Formula  Symmetry  System  Theory  Remark  Result
Ba2ZrRuO6  Fm-3m  -3% biaxial strain in the (001) plane  DFT-PBE  doubtful  energy relative to the unstrained structure 30.53 meV atom⁻¹
cubic PtCuIr  F-43m  -  r2SCAN+rVV10  -  electronic DOS in a window of about ±0.2 eV centered on the Fermi energy 1.776 states/eV per atom; avg. Fermi velocity vF 2.474 10⁵ m/s
Sc2InGaSe6  R3  +2% biaxial strain in the (0001) plane  GW (G0W0@PBE)  -  calculated Eg^dir 1.321 eV
gamma-TiH  P4_2/mmc  -  DFT-PBEsol  -  cell volume per atom 9.7 Å³/atom